First-principles data

Task: estimate the r2SCAN result for a (010)-oriented surface of lead disulfide (PbS2) in Pnnm, orthorhombic (10.5 Å film).
Answer: surface energy σ 0.21 J m-2

Task: estimate the r2SCAN result for a (110)-oriented LiTaRuSi surface in F-43m, cubic (19.1 Å film).
Answer: surface energy σ 2.30 J m-2

Q: What does PBEsol give for a (110)-oriented WMn2Ga surface in P4/mmm, tetragonal (4.2 Å film)?
A: The surface energy σ is 2.16 J m-2.

Q: What does vdW-DF-cx give for a (100)-oriented orthorhombic perovskite NaOsO3 surface (8.0 Å film) (remark: doubtful: it includes the strain energy of another functional's geometry)?
A: The surface energy σ is 1.41 J m-2.

Task: estimate the HSE06 result for a (100)-oriented Y2AuSi2 surface in P4/mbm, tetragonal (6.8 Å film) (remark: doubtful: it includes the strain energy of another functional's geometry).
Answer: surface energy σ 1.32 J m-2

Task: estimate the LDA result for a (110)-oriented TiTaIr2 surface in P4/mmm, tetragonal (10.2 Å film) (remark: doubtful: it includes the strain energy of another functional's geometry).
Answer: surface energy σ 2.90 J m-2

Q: What does optB88-vdW give for the (100) surface of Co3Ga2Ge2 in Immm (9.7 Å film) (remark: doubtful: it includes the strain energy of another functional's geometry)?
A: The surface energy σ is 1.04 J m-2.

Q: What does HSE06 give for a (10-10)-oriented Mg2Ga surface in R32, rhombohedral (9.2 Å film) (remark: doubtful: it includes the strain energy of another functional's geometry)?
A: The surface energy σ is 0.70 J m-2.

Task: estimate the r2SCAN+D3(BJ) result for the (100) surface of CuInS2 in Pnma (12.8 Å film) (remark: doubtful: it includes the strain energy of another functional's geometry).
Answer: surface energy σ 0.58 J m-2

Q: What does PBEsol give for a (001)-oriented CoNi5 surface in P2/m, monoclinic (18.0 Å film)?
A: The surface energy σ is 2.23 J m-2.

Q: What does PBEsol give for a (110)-oriented La2ZnIn surface in P4/mmm, tetragonal (13.3 Å film)?
A: The surface energy σ is 0.90 J m-2.

Q: What does HISS+SOC give for the (101) surface of Ta2VMo3 in P4/mmm (9.0 Å film) (remark: doubtful: it includes the strain energy of another functional's geometry)?
A: The surface energy σ is 3.42 J m-2.

Task: estimate the PET-OMAD-S (machine-learned potential) result for a (10-10)-oriented Ta4W5 surface in P-3m1, trigonal (7.8 Å film).
Answer: surface energy σ 3.40 J m-2

Q: What does rev-vdW-DF2 give for the (10-10) surface of ZrIrP in P-62m (5.5 Å film) (remark: doubtful: it includes the strain energy of another functional's geometry)?
A: The surface energy σ is 2.35 J m-2.

Task: estimate the BEEF-vdW result for a (110)-oriented CrRuIrGa surface in F-43m, cubic (6.3 Å film) (remark: not the ground state; doubtful: it includes the strain energy of another functional's geometry).
Answer: surface energy σ 2.20 J m-2

Task: estimate the LDA result for a (100)-oriented surface of gallium(III) antimonide (GaSb) in I-4m2, tetragonal (13.6 Å film) (remark: doubtful: it includes the strain energy of another functional's geometry).
Answer: surface energy σ 0.54 J m-2